Simulation summary

DFT (PBE) gives ScNiAl in Amm2 a volume of 15.6 Å³ per atom.
MACE-MPA-0 (machine-learned potential) gives CaPbHf2O6 in P4/mmm a volume of 14.1 Å³ per atom.
GW (G0W0 from PBEsol) gives AlNbO4 (aluminum niobium oxide) in #65 (-1% biaxial strain in the (001) plane) a calculated smallest direct gap of 3.055 eV.
DFT (PBEsol) predicts that MgReSbBi in #139 (at 3 GPa) has a density of states within about 0.2 eV of the Fermi level of 0.792 states/eV per atom.
DFT (PBEsol) predicts that BiNiO3 (bismuth nickel oxide) in #161 has a formation energy of -1.06 eV per atom.
DFT-LDA gives an isolated sheet of MoS2 (molybdenum sulfide) (-0.5% uniaxial strain along a shortest lattice vector) an ionization energy of 6.03 eV.
PET-OMat-S (machine-learned potential) gives La2Ru3Fe3Si4 (lanthanum ruthenium iron silicide) in #10 a formation energy of -0.54 eV per atom.
DFT-LDA predicts that TaGeC2 in #156 (P3m1 order with 25% unlike pairs) has a volume of 12.7 Å³ per atom.